First-principles data

With DFT (r2SCAN), we obtain for an O atom (bonded to 1 In and 3 Zn; 3.45 Å from the defect) at an O vacancy (charge 0; the missing O was bonded to 2 In and 2 Zn; nearest metals Zn at 1.5 Å, In at 1.9 Å, In at 2.4 Å, Zn at 2.6 Å and Zn at 3.0 Å) in amorphous oxide of In and Zn in the atomic ratio 1:3 (remark: not checked against measurements; a learned potential made the glass; it may ionize in a larger cell; includes a lasting rearrangement of the glass; with the core hole its sign may differ) an initial-state O 1s binding energy relative to the average for oxygen in the defect-free film of -0.03 eV and an initial-state O 1s core-level binding energy shift relative to the same atom in the defect-free structure of -0.01 eV.

Calculations on an O atom (bonded to 4 In; 3.14 Å from the defect) at an O vacancy (charge 0; the missing O was bonded to 1 In, 1 Ga and 1 Zn; nearest metals In at 1.4 Å, Zn at 1.9 Å, Zn at 2.7 Å, Ga at 3.1 Å and In at 3.4 Å) in amorphous phase of In-Ga-Zn-O with 4:2:3 cation stoichiometry with DFT (r2SCAN) (remark: not checked against measurements; a learned potential made the glass; with the core hole its sign may differ) yield an initial-state O 1s binding energy relative to the average for oxygen in the defect-free film of 0.17 eV and an initial-state O 1s core-level binding energy shift relative to the same atom in the defect-free structure of -0.16 eV.

With DFT (r2SCAN), we obtain for an O atom (bonded to 1 In, 1 Ga and 2 Zn; 3.99 Å from the defect) at interstitial H (charge -1; as a hydroxyl; nearest metals Ga at 2.5 Å, Ga at 2.5 Å, Ga at 2.8 Å, Ga at 2.9 Å and In at 3.0 Å) in glassy InGaZnO4 (remark: not checked against measurements; a learned potential made the glass; metals trap two of the electrons, and in HSE06 such forms are almost never as stable as charge +1; includes a lasting rearrangement of the glass; without the cell's charged background, about 0.2 eV higher per unit of positive charge; with the core hole its sign may differ) an initial-state O 1s binding energy relative to the average for oxygen in the defect-free film of 0.59 eV and an initial-state O 1s core-level binding energy shift relative to the same atom in the defect-free structure of 0.05 eV.

Calculations on an O atom (bonded to 1 In, 2 Ga and 1 Zn; 2.53 Å from the defect) at interstitial H (charge +1; as a hydroxyl; nearest metals Zn at 2.4 Å, In at 2.5 Å, Ga at 2.5 Å, Ga at 2.5 Å and Zn at 2.6 Å) in amorphous phase of In-Ga-Zn-O with 2:1:2 cation stoichiometry with DFT (r2SCAN) (remark: not checked against measurements; a learned potential made the glass; without the cell's charged background, about 0.2 eV higher per unit of positive charge; with the core hole its sign may differ) yield an initial-state O 1s binding energy relative to the average for oxygen in the defect-free film of 0.23 eV and an initial-state O 1s core-level binding energy shift relative to the same atom in the defect-free structure of 0.04 eV.

With DFT (r2SCAN), we obtain for an O atom (of a hydroxyl; neighbours Zn at 1.96 Å (which has 4 O), In at 2.13 Å (5 O); H at 0.979 Å; 0.98 Å from the defect) at interstitial H (charge +1; as a hydroxyl; nearest metals Zn at 2.3 Å, In at 2.5 Å, Zn at 2.6 Å, In at 2.7 Å and Zn at 3.2 Å) in amorphous In-Ga-Zn oxide (In:Ga:Zn = 1:1:2) (remark: not checked against measurements; a learned potential made the glass; without the cell's charged background, about 0.2 eV higher per unit of positive charge; with the core hole its sign may differ) an initial-state O 1s binding energy relative to the average for oxygen in the defect-free film of 0.19 eV and an initial-state O 1s core-level binding energy shift relative to the same atom in the defect-free structure of 1.03 eV.

Calculations on an O atom (bonded to 2 In and 1 Zn; 3.22 Å from the defect) at an O vacancy (charge +2; the missing O was bonded to 2 In and 2 Zn; nearest metals Zn at 2.1 Å, In at 2.3 Å, In at 2.5 Å, Zn at 3.0 Å and Zn at 3.1 Å) in amorphous oxide of In and Zn in the atomic ratio 1:1 with DFT (r2SCAN) (remark: not checked against measurements; a learned potential made the glass; without the cell's charged background, about 0.2 eV higher per unit of positive charge; with the core hole its sign may differ) yield an initial-state O 1s binding energy relative to the average for oxygen in the defect-free film of -0.23 eV and an initial-state O 1s core-level binding energy shift relative to the same atom in the defect-free structure of 0.12 eV.

Calculations on an O atom (bonded to 1 In, 1 Ga and 2 Zn; 2.87 Å from the defect) at interstitial H (charge -1; as H on metal; nearest metals Ga at 1.5 Å, Ga at 2.3 Å, Zn at 2.5 Å, Zn at 3.0 Å and Ga at 3.1 Å) in amorphous phase of In-Ga-Zn-O with 1:1:4 cation stoichiometry with DFT (r2SCAN) (remark: not checked against measurements; a learned potential made the glass; usually not the lowest form at this charge; without the cell's charged background, about 0.2 eV higher per unit of positive charge; with the core hole its sign may differ) yield an initial-state O 1s binding energy relative to the average for oxygen in the defect-free film of 0.00 eV and an initial-state O 1s core-level binding energy shift relative to the same atom in the defect-free structure of -0.10 eV.

Calculations on an O atom (bonded to 2 In and 1 Ga; 2.07 Å from the defect) at interstitial H (charge -1; as a hydroxyl; nearest metals Ga at 2.4 Å, In at 2.6 Å, Zn at 2.7 Å, In at 2.7 Å and In at 2.9 Å) in amorphous phase of In-Ga-Zn-O with 3:1:2 cation stoichiometry with DFT (r2SCAN) (remark: not checked against measurements; a learned potential made the glass; metals trap two of the electrons, and in HSE06 such forms are almost never as stable as charge +1; includes a lasting rearrangement of the glass; without the cell's charged background, about 0.2 eV higher per unit of positive charge; with the core hole its sign may differ) yield an initial-state O 1s binding energy relative to the average for oxygen in the defect-free film of 0.29 eV and an initial-state O 1s core-level binding energy shift relative to the same atom in the defect-free structure of 0.07 eV.

Calculations on an O atom (bonded to 1 In, 1 Ga and 2 Zn; 3.47 Å from the defect) at an O vacancy (charge 0; the missing O was bonded to 2 In, 1 Ga and 1 Zn; nearest metals Zn at 1.8 Å, In at 1.8 Å, Ga at 2.3 Å, In at 2.6 Å and Zn at 3.3 Å) in amorphous phase of In-Ga-Zn-O with 1:3:6 cation stoichiometry with DFT (r2SCAN) (remark: not checked against measurements; a learned potential made the glass; it may ionize in a larger cell; with the core hole its sign may differ) yield an initial-state O 1s binding energy relative to the average for oxygen in the defect-free film of 0.00 eV and an initial-state O 1s core-level binding energy shift relative to the same atom in the defect-free structure of 0.16 eV.

With DFT (r2SCAN), we obtain for an O atom (bonded to 2 Ga and 1 Zn; 2.44 Å from the defect) at an O vacancy (charge +2; the missing O was bonded to 2 In, 1 Ga and 1 Zn; nearest metals In at 2.1 Å, Ga at 2.2 Å, Zn at 2.5 Å, Zn at 3.6 Å and In at 3.6 Å) in amorphous phase of In-Ga-Zn-O with 1:3:2 cation stoichiometry (remark: not checked against measurements; a learned potential made the glass; without the cell's charged background, about 0.2 eV higher per unit of positive charge; with the core hole its sign may differ) an initial-state O 1s binding energy relative to the average for oxygen in the defect-free film of 0.23 eV and an initial-state O 1s core-level binding energy shift relative to the same atom in the defect-free structure of 0.51 eV.

Calculations on an O atom (bonded to 4 In; 3.24 Å from the defect) at an O vacancy holding one H (charge -1; as H on metal; the missing O was bonded to 4 In; nearest metals In at 2.2 Å, In at 2.2 Å, In at 2.2 Å, In at 2.3 Å and In at 3.6 Å) in amorphous phase of In-Ga-Zn-O with 10:1:1 cation stoichiometry with DFT (r2SCAN) (remark: not checked against measurements; a learned potential made the glass; it may ionize in a larger cell; metals trap two of the electrons, and in HSE06 such forms are almost never as stable as charge +1; without the cell's charged background, about 0.2 eV higher per unit of positive charge; with the core hole its sign may differ) yield an initial-state O 1s binding energy relative to the average for oxygen in the defect-free film of 0.12 eV and an initial-state O 1s core-level binding energy shift relative to the same atom in the defect-free structure of -0.14 eV.

Calculations on an O atom (bonded to 3 Ga; 3.99 Å from the defect) at an O vacancy (charge 0; the missing O was bonded to 3 Ga; nearest metals Ga at 1.5 Å, Ga at 1.6 Å, Ga at 2.2 Å, Ga at 3.5 Å and Ga at 3.9 Å) in amorphous oxide of In and Ga in the atomic ratio 1:5 with DFT (r2SCAN) (remark: not checked against measurements; a learned potential made the glass; with the core hole its sign may differ) yield an initial-state O 1s binding energy relative to the average for oxygen in the defect-free film of 0.38 eV and an initial-state O 1s core-level binding energy shift relative to the same atom in the defect-free structure of 0.32 eV.